PET-MAD-S 1.6 (machine-learned potential) gives BiSbSeTe2 [Cm] a G_Hill of 13.67 GPa, a Hill-averaged Young's modulus of 34.01 GPa, a Poisson's ratio from the Hill-averaged bulk and shear moduli of 0.244, a speed of sound (longitudinal, polycrystalline) of 2.456 km/s, a polycrystalline transverse sound velocity of 1.430 km/s and a Debye characteristic temperature from elastic data of 147.2 K.
MACE-MPA-0+D3(BJ) (machine-learned potential) gives Bi2Sb4Te9 [Cm] a G_Hill of 17.81 GPa, a Hill-averaged Young's modulus of 46.23 GPa and a Poisson's ratio from the Hill-averaged bulk and shear moduli of 0.298.
MACE-MPA-0 (machine-learned potential) predicts that CuZnO2 [P3m1] has a G_Hill of 23.15 GPa, a Hill-averaged Young's modulus of 65.45 GPa, a C11 of 164.2 GPa, a C12 of 123.4 GPa, a C13 of 96.84 GPa and a C33 of 173.1 GPa.
GGA-PBEsol gives TaNbTe8 [P422] a G_Hill of 21.77 GPa, a Hill-averaged Young's modulus of 55.34 GPa, a maximum zone-centre vibrational frequency of the computational cell of 222.5 cm^-1, a Poisson's ratio from the Hill-averaged bulk and shear moduli of 0.271, a speed of sound (longitudinal, polycrystalline) of 3.026 km/s and a polycrystalline transverse sound velocity of 1.696 km/s.
GGA-PBE predicts that CsCl-type cobalt monoaluminide has a G_Hill of 114.6 GPa, a Hill-averaged Young's modulus of 283.5 GPa, a C11 of 291.8 GPa, a C12 of 123.6 GPa and a C44 of 140.9 GPa. Measurements on CoAl (Pm-3m) find a Young's modulus of 300 GPa.
MACE-MPA-0 (machine-learned potential) gives Ti2SiGe [Pmn2_1] a G_Hill of 77.05 GPa, a Hill-averaged Young's modulus of 196.6 GPa, a Poisson's ratio from the Hill-averaged bulk and shear moduli of 0.276, a speed of sound (longitudinal, polycrystalline) of 6.852 km/s, a polycrystalline transverse sound velocity of 3.811 km/s and a Debye characteristic temperature from elastic data of 508.2 K.
SevenNet-0 (machine-learned potential) gives A15 Ta3Sb a G_Hill of 78.60 GPa, a Hill-averaged Young's modulus of 210.6 GPa, a C11 of 327.4 GPa, a C12 of 164.6 GPa, a C44 of 76.81 GPa and a Poisson's ratio from the Hill-averaged bulk and shear moduli of 0.340.
MACE-MPA-0 (machine-learned potential) predicts that CoNiTiSnO6 [R3] has a G_Hill of 72.48 GPa, a Hill-averaged Young's modulus of 191.0 GPa, a C11 of 281.0 GPa, a C12 of 140.0 GPa, a C13 of 114.6 GPa and a C33 of 273.3 GPa.
GGA-PBEsol predicts that Na2TaNbO6 [Fm-3m] has a G_Hill of 111.9 GPa, a Hill-averaged Young's modulus of 283.1 GPa, a C11 of 453.5 GPa, a C12 of 74.18 GPa, a C44 of 77.49 GPa and a maximum zone-centre vibrational frequency of the computational cell of 954.4 cm^-1.
PET-OMat-S (machine-learned potential) gives AlGa3Sb4 [P-43m] a G_Hill of 30.07 GPa, a Hill-averaged Young's modulus of 74.42 GPa, an energy relative to the composition-weighted average of GaSb and AlSb in their F-43m forms of 1.219 meV/atom, a Poisson's ratio from the Hill-averaged bulk and shear moduli of 0.237, a Vickers hardness (empirical model) of 4.541 GPa and a speed of sound (longitudinal, polycrystalline) of 4.183 km/s.
MACE-MPA-0 (machine-learned potential) predicts that LiMgFe4O8 [F-43m] (remark: not the ground state) has a G_Hill of 60.78 GPa, a Hill-averaged Young's modulus of 157.3 GPa, a maximum zone-centre vibrational frequency of the computational cell of 553.8 cm^-1, a Poisson's ratio from the Hill-averaged bulk and shear moduli of 0.294, a speed of sound (longitudinal, polycrystalline) of 7.190 km/s and a polycrystalline transverse sound velocity of 3.884 km/s.
SevenNet-l3i5 (machine-learned potential) predicts that Ti2GaSi [Pmc2_1] has a G_Hill of 67.34 GPa and a Hill-averaged Young's modulus of 172.8 GPa.